DFT results

| Crystal | Space group | Functional | Resistivity × MFP, worst axis [×10⁻¹⁶ Ω m²] |
|---|---|---|---|
| AlRu3Ge2 | P4/mmm, No. 123 | r2SCAN | 14.9 |